Simulation summary

Q: What does vdW-DF-cx give for a (100)-oriented surface of Pd1 Pt1 Si1 in #119 (film thickness 6.0 Å)?
A: The density of states N(E) averaged over approximately E$_{F}$ ± 0.2 eV is 0.221 states/eV per atom.

Q: What does DFT-PBEsol give for a (10$\bar{1}$0)-oriented surface of Ge1 Mn1 Pd1 in #189 (film thickness 16.2 Å)?
A: The density of states N(E) averaged over approximately E$_{F}$ ± 0.2 eV is 0.421 states/eV per atom, the spin polarisation of the electronic states near the Fermi level is -30.47 % and the maximum local spin moment is 3.504 μ_B.

Q: What does DFT-PBE give for the (100) surface of CrPAs in C2/m (3.6 Å film) (remark: doubtful)?
A: The density of states N(E) averaged over approximately E$_{F}$ ± 0.2 eV is 0.840 states/eV per atom.

Q: What does DFT-PBEsol give for a (100)-oriented surface of tetragonal rutile VO$_{2}$ (film thickness 11.4 Å) (remark: doubtful)?
A: The density of states N(E) averaged over approximately E$_{F}$ ± 0.2 eV is 0.670 states/eV per atom.

Task: estimate the DFT-PBE result for a (11$\bar{2}$0)-oriented surface of Ni1 Si4 Ti1 in #166 (film thickness 5.5 Å).
Answer: density of states N(E) averaged over approximately E$_{F}$ ± 0.2 eV 0.587 states/eV per atom

Task: estimate the DFT-PBE result for a free-standing 2D crystal of Se8 Sn2 Ti1 Zr1 in #10 (layer number N = 1).
Answer: density of states N(E) averaged over approximately E$_{F}$ ± 0.2 eV 0.223 states/eV per atom

Q: What does DFT-PBEsol give for a (11$\bar{2}$0)-oriented surface of C1 N1 Ti1 W1 in #156 (film thickness 8.6 Å)?
A: The density of states N(E) averaged over approximately E$_{F}$ ± 0.2 eV is 0.669 states/eV per atom.

Q: What does SCAN give for a thin (11$\bar{2}$0)-oriented layer of N1 Ta1 (~10 Å thick)?
A: The density of states N(E) averaged over approximately E$_{F}$ ± 0.2 eV is 0.402 states/eV per atom.

Q: What does DFT-PBEsol give for the (11-20) surface of PtCuAl4 in R-3m (8.2 Å film)?
A: The density of states N(E) averaged over approximately E$_{F}$ ± 0.2 eV is 0.417 states/eV per atom.

Q: What does DFT-PBE give for the (001) surface of Pt2Mo-type VNi2 in Immm (18.8 Å film)?
A: The density of states N(E) averaged over approximately E$_{F}$ ± 0.2 eV is 1.089 states/eV per atom.

Task: estimate the DFT (LDA) result for a free-standing 2D crystal of Mo1 S2 Se2 Sn1 in #8 (2-layer slab) (remark: doubtful: the k-mesh, or the interpolation on it, may be too coarse).
Answer: density of states N(E) averaged over approximately E$_{F}$ ± 0.2 eV 0.311 states/eV per atom

Task: estimate the DFT-r2SCAN result for a (100)-oriented surface of Ca1 N2 in #139 (film thickness 8.9 Å).
Answer: density of states N(E) averaged over approximately E$_{F}$ ± 0.2 eV 0.569 states/eV per atom